We ran an optimally tuned hybrid with spin-orbit coupling on beta-silver metavanadate (Cm, No. 8) and found that its calculated band gap is 3.55 eV.
We ran DFT-PBEsol on W2C (ditungsten carbide) (Pbcn, No. 60) and found that its formation energy is -0.09 eV/atom. In experiments on W2C (phase not stated), the formation enthalpy is -6.3 kcal/mol (298 K, combustion calorimetry).
When ordered CuIn0.5Al0.5Se1.5S0.5 (P1, No. 1) is calculated with DFT (r2SCAN), the lattice thermal conductivity along a at 300 K by the Boltzmann equation in r2SCAN is 5.08 W/(m K), the lattice thermal conductivity along b at 300 K by the Boltzmann equation in r2SCAN is 4.92 W/(m K), the lattice thermal conductivity along c at 300 K by the Boltzmann equation in r2SCAN is 5.15 W/(m K), the free path beyond which half of the heat is carried at 300 K by the Boltzmann equation in r2SCAN is 185.5 nm, the mean lattice thermal conductivity with one isotope of each element at 300 K by the Boltzmann equation in r2SCAN is 4.99 W/(m K) and the share of the heat-carrying phonons' scattering that is by four-phonon collisions at 300 K by the Boltzmann equation in r2SCAN is 13.8 %.
We ran AMSET without the carriers' screening of phonons (r2SCAN's bands fitted to HSE06's, without spin-orbit coupling) on chalcopyrite copper aluminum diselenide (temperature: 600, bands: hse06, carriers: holes, doping: 19) and found that its Seebeck coefficient with 10¹⁹ holes per cm³ at 600 K by AMSET is 468 μV/K, its peak power factor with holes at 600 K by AMSET is 20.5 μW/(cm K²), its peak power factor with holes at 600 K by AMSET along the best axis is 21.6 μW/(cm K²), its ratio of the best axis's peak power factor with holes at 600 K by AMSET to the worst axis's at that doping is 1.1 and its peak figure of merit with holes at 600 K for an assumed lattice is 0.68.
When Mg3Pd4Bi (Im-3m) is calculated with DFT (r2SCAN), the ratio of the second-greatest to the greatest of the three principal plasma energies is 1, the share of sunlight that a flat surface absorbs is 27 %, the transmittance of daylight through a film 10 nm thick is 48 %, the plasmonic quality −ε1/ε2 at 633 nm is 1.59, the reflectance at 633 nm is 75 % and the contrast of the reflectance between polarisations at 633 nm is 0 points.
When a (001)-oriented Rb2CuTaTe4 surface (Fddd, No. 70) is calculated with DFT (r2SCAN), the surface energy is 0.08 J/m2.
When smirnite (Bi2O2(TeO3)) (gap: HSE06, wavelength: 633, thickness: 500) is calculated with an independent-particle absorption spectrum (r2SCAN, shifted to HSE06's gap), the calculated height of the onset of absorption above the band gap is 0.19 eV, the refractive index at 633 nm is 2.26 and the birefringence at 633 nm is 0.059. When it is measured, the refractive index is 2.35 (smirnite, at 589 nm, least principal value).
When the (10-14) surface of La2NiP2 (P63/mmc) (no spin) is calculated with DFT (r2SCAN), the surface energy is 1.04 J/m2.
We ran r2SCAN+rVV10 on Hf3Si2 (P4/mbm, No. 127) and found that its redness a* less yellowness b* is -3.7.
We ran r2SCAN+rVV10 on Ge(OH)Br (P-1, No. 2) and found that its bulk modulus is 16 GPa.
When a (10-11)-oriented hcp nickel surface is calculated with DFT (r2SCAN), the work function is 4.70 eV. When Ni (Fm-3m) is measured, the work function is 5.35 eV.
When BiInO2 (P6_3/mmc, No. 194) is calculated with r2SCAN+rVV10, the formation energy is -1.42 eV/atom.
We ran r2SCAN+rVV10 on HgSnSe (Cmme, No. 67) and found that its width of the hyperbolic range of photon energy is 0.00 eV, its chroma C* is 3, its lightness L* is 80.2, its redness a* is -2, its yellowness b* is -2 and its least plasma energy over polarisations is 2.99 eV.
When TaWB (Cmcm) is calculated with r2SCAN, from the optical spectrum, the plasma energy of the free electrons is 4.68 eV.
We ran r2SCAN's bands fitted to HSE06's (with spin-orbit coupling) on ZnGaON (Pmc21) and found that its band gap of the bands used, in HSE06 with spin-orbit coupling is 1.79 eV.
We ran DFT (r2SCAN) on layered lithium niobite and found that its highest vibration at Γ, without the longitudinal shift is 715 cm⁻¹, its scattering efficiency of the strongest Raman line between 700 and 1400 cm⁻¹ is 0.0 10⁻⁹ per cm and steradian and its scattering efficiency of all the Raman lines between 700 and 1400 cm⁻¹, longitudinal ones aside is 0.0 10⁻⁹ per cm and steradian.